{"formula": "Al_Hf in a stack of (010)-oriented m-HfO2 between (001)-oriented TiN electrodes", "case": "8.5 Å from the electrode's outer plane at interface 1, in the monoclinic HfO2, at a site bonded to 7 O, 9.4×10¹³ per cm²", "xc": "r2SCAN meta-GGA", "remark": "one site in one model; not checked against measurements", "formation energy with EF pinned to the electrode's Fermi level, against fcc Al and hcp Hf [eV]": 1.56}